1. Fe₂LiKCs₄F₁₂ (space group R3̄m), manganese incorporated on the iron sublattice, 1 in 4: DFT (PBEsol) substitutional energy -0.94 eV
2. CuMgCa (space group P31m), gold incorporated on the copper sublattice (next to 3 Ca and 6 Mg), 1 in 18: MACE-MPA-0 (machine-learned potential) substitutional energy -1.47 eV
3. GaAu₂Ba₅ (space group Fmmm), copper incorporated on the gold sublattice, 1 in 8: DFT (PBEsol) substitutional energy 1.53 eV
4. Co₂CaSiP (space group I4mm), ruthenium incorporated on the cobalt sublattice, 1 in 10: optPBE-vdW (remark: doubtful: it includes the strain energy of another functional's geometry) substitutional energy -0.14 eV
5. GaCr₈Ta₃ (space group P3m1), iron incorporated on the chromium sublattice (site 2 of 4), 1 in 24: DFT (PBEsol) substitutional energy -0.44 eV
6. NiYP₂ (space group I4̄m2), tellurium incorporated on the phosphorus sublattice, 1 in 18: DFT (PBEsol) substitutional energy 1.11 eV
7. CdAs₂ (space group I4₁22), silver incorporated on the arsenic sublattice, 1 in 16: DFT (LDA) (remark: doubtful: it includes the strain energy of another functional's geometry) substitutional energy 1.74 eV
8. cubic double perovskite MoYBa₂O₆, scandium incorporated on the yttrium sublattice, 1 in 4: DFT (r2SCAN) substitutional energy -0.13 eV